DFT results

gas-phase dissociative ionization e⁻ + Sc(OMe)3 → Sc(OMe)2⁺ + OCH3 + 2 e⁻ | ωB97M-V//ωB97X-D3(BJ) (remark: not checked against measurements) | minimum energy thermochemically required for the reaction at 0 K: 10.51 eV
dissociative attachment of a free electron to BCl2(NCO) (gas phase, products BCl(NCO)⁻ and Cl) | ωB97M-V//ωB97X-D3(BJ) (remark: not checked against measurements) | minimum energy thermochemically required for the reaction at 0 K: 3.82 eV
the gas-phase dissociative ionization e⁻ + Zn(OH) → Zn + OH⁺ + 2 e⁻ | r²SCAN-D4//ωB97X-D3(BJ) (remark: not checked against measurements) | minimum energy thermochemically required for the reaction at 0 K: 14.92 eV
the gas-phase ion-pair formation e⁻ + MoMeF3 → MoF3⁻ + CH3⁺ + e⁻ | CCSD(T)//ωB97X-D3(BJ) (remark: not checked against measurements; a ground state's spin is unsure) | minimum energy thermochemically required for the reaction at 0 K: 10.78 eV
the gas-phase dissociative electron attachment e⁻ + HCOOH → HOCO⁻ + H, parent molecule: formic acid | B2GP-PLYP-D3(BJ)//ωB97X-D3(BJ) (remark: not checked against measurements) | minimum energy thermochemically required for the reaction at 0 K: 2.76 eV
gas-phase EI fragmentation YBr2 + e⁻ → [YBr]⁺ + Br + 2e⁻ | CCSD(T)//ωB97X-D3(BJ) (remark: not checked against measurements) | minimum energy thermochemically required for the reaction at 0 K: 10.80 eV
the gas-phase ion-pair formation e⁻ + GeH2(OH) → GeH2⁺ (as loosely held pieces) + OH⁻ + e⁻ | CCSD(T)//ωB97X-D3(BJ) (remark: not checked against measurements) | minimum energy thermochemically required for the reaction at 0 K: 10.26 eV
gas-phase dissociative ionization e⁻ + SnCl(OMe) → Sn(OMe)⁺ + Cl + 2 e⁻ | CCSD(T)//ωB97X-D3(BJ) (remark: not checked against measurements) | minimum energy thermochemically required for the reaction at 0 K: 10.58 eV
gas-phase dissociative electron attachment e⁻ + GaMe2(iBu) → GaMe2⁻ + iBu | B2GP-PLYP-D3(BJ)//ωB97X-D3(BJ) (remark: not checked against measurements) | minimum energy thermochemically required for the reaction at 0 K: 2.15 eV
gas-phase dissociative electron attachment e⁻ + GeCp(OH) → GeCp⁻ (rearranged) + OH | PBE0-D3(BJ)//ωB97X-D3(BJ) (remark: not checked against measurements) | minimum energy thermochemically required for the reaction at 0 K: 3.53 eV
dissociation of an isolated NiOCl molecule into NiCl and O⁻ upon capture of a free electron | ωB97M-V//ωB97X-D3(BJ) (remark: not checked against measurements; unsure, as CCSD(T) disagrees; an electronic state is unsure) | minimum energy thermochemically required for the reaction at 0 K: 1.76 eV
the gas-phase dissociative electron attachment e⁻ + Ti(SiH3)(OMe)3 → Ti(SiH3)(OMe)2⁻ + OCH3 | ωB97M-V//ωB97X-D3(BJ) (remark: not checked against measurements) | minimum energy thermochemically required for the reaction at 0 K: 3.26 eV
gas-phase dissociative electron attachment e⁻ + SiF(NHMe) → Si(NHMe)⁻ + F | r²SCAN-D4//ωB97X-D3(BJ) (remark: not checked against measurements; a ground state's spin is unsure) | minimum energy thermochemically required for the reaction at 0 K: 6.00 eV
the gas-phase dissociative ionization e⁻ + SnF4(NHMe2) → SnF3(NHMe2)⁺ + F + 2 e⁻ | r²SCAN-D4//ωB97X-D3(BJ) (remark: not checked against measurements) | minimum energy thermochemically required for the reaction at 0 K: 12.21 eV
gas-phase dissociative electron attachment e⁻ + SnCl2(SMe2) → SnCl(SMe2) + Cl⁻ | r²SCAN-D4//ωB97X-D3(BJ) (remark: not checked against measurements) | minimum energy thermochemically required for the reaction at 0 K: 0.47 eV
gas-phase dissociative ionization e⁻ + GeCl3(dmp) → GeCl3 + dmp⁺ (rearranged) + 2 e⁻, dmp: 3-dimethylaminopropyl | PBE0-D3(BJ)//ωB97X-D3(BJ) (remark: not checked against measurements) | minimum energy thermochemically required for the reaction at 0 K: 8.31 eV
loss of a neutral Au atom on electron ionization of gaseous Au(PF3) to leave PF3⁺ and 2 free electrons | CCSD(T)//ωB97X-D3(BJ) (remark: not checked against measurements) | minimum energy thermochemically required for the reaction at 0 K: 12.09 eV
the gas-phase ion-pair formation e⁻ + NiCl2(cod) → NiCl(cod)⁺ + Cl⁻ + e⁻, cod: 1,5-cyclooctadiene | ωB97M-V//ωB97X-D3(BJ) (remark: not checked against measurements; a ground state's spin is unsure) | minimum energy thermochemically required for the reaction at 0 K: 6.53 eV
gas-phase dissociative ionization e⁻ + PHMe2 → PMe2⁺ + H + 2 e⁻ | CCSD(T)//ωB97X-D3(BJ) (remark: not checked against measurements) | minimum energy thermochemically required for the reaction at 0 K: 11.33 eV
the gas-phase ion-pair formation e⁻ + TaBr → Ta⁺ + Br⁻ + e⁻ | CCSD(T)//ωB97X-D3(BJ) (remark: not checked against measurements; includes a large, rough spin-orbit shift; a ground state's spin is unsure; an atom's spin-orbit lowering may be too small) | minimum energy thermochemically required for the reaction at 0 K: 7.94 eV
the gas-phase dissociative electron attachment e⁻ + RuCl2Br2 → RuCl2Br + Br⁻ | ωB97M-V//ωB97X-D3(BJ) (remark: not checked against measurements) | minimum energy thermochemically required for the reaction at 0 K: -1.43 eV
gas-phase dissociative electron attachment e⁻ + GeMe2Et → GeMeEt⁻ + CH3 | CCSD(T)//ωB97X-D3(BJ) (remark: not checked against measurements) | minimum energy thermochemically required for the reaction at 0 K: 1.47 eV
gas-phase dissociative ionization e⁻ + InMeEt → InMe + C2H5⁺ + 2 e⁻ | B2GP-PLYP-D3(BJ)//ωB97X-D3(BJ) (remark: not checked against measurements) | minimum energy thermochemically required for the reaction at 0 K: 8.91 eV
electron-impact polar dissociation of LuBr gas to Br⁻ + Lu⁺ | r²SCAN-D4//ωB97X-D3(BJ) (remark: not checked against measurements) | minimum energy thermochemically required for the reaction at 0 K: 7.34 eV
gas-phase dissociative ionization e⁻ + Ge(OEt)4 → Ge(OEt)3⁺ + OEt + 2 e⁻ | r²SCAN-D4//ωB97X-D3(BJ) (remark: not checked against measurements; a structure keeps a stray imaginary mode) | minimum energy thermochemically required for the reaction at 0 K: 10.37 eV
the gas-phase dissociative ionization e⁻ + AsHMe2 → AsHMe + CH3⁺ + 2 e⁻ | B2GP-PLYP-D3(BJ)//ωB97X-D3(BJ) (remark: not checked against measurements) | minimum energy thermochemically required for the reaction at 0 K: 12.41 eV
gas-phase ion-pair formation e⁻ + HfCp2Me2 → HfCpMe2⁺ + Cp⁻ + e⁻ | r²SCAN-D4//ωB97X-D3(BJ) (remark: not checked against measurements) | minimum energy thermochemically required for the reaction at 0 K: 8.53 eV
the gas-phase dissociative ionization e⁻ + TiCl3(OH) → TiCl2(OH) + Cl⁺ + 2 e⁻ | PBE0-D3(BJ)//ωB97X-D3(BJ) (remark: not checked against measurements) | minimum energy thermochemically required for the reaction at 0 K: 16.85 eV
ScCl3⁻ formation through loss of neutral H2O in DEA to gaseous ScCl3(OH2) | r²SCAN-D4//ωB97X-D3(BJ) (remark: not checked against measurements) | minimum energy thermochemically required for the reaction at 0 K: -0.61 eV
ion-pair production in the gas phase (e + AlF2I → AlFI⁺ + F⁻ + e) | CCSD(T)//ωB97X-D3(BJ) (remark: not checked against measurements) | minimum energy thermochemically required for the reaction at 0 K: 11.00 eV
ion-pair production in the gas phase (e + AlFCl → AlF⁺ + Cl⁻ + e) | ωB97M-V//ωB97X-D3(BJ) (remark: not checked against measurements) | minimum energy thermochemically required for the reaction at 0 K: 8.89 eV
gas-phase dissociative electron attachment e⁻ + ZrEtCl3 → ZrEtCl2 + Cl⁻ | CCSD(T)//ωB97X-D3(BJ) (remark: not checked against measurements) | minimum energy thermochemically required for the reaction at 0 K: 1.57 eV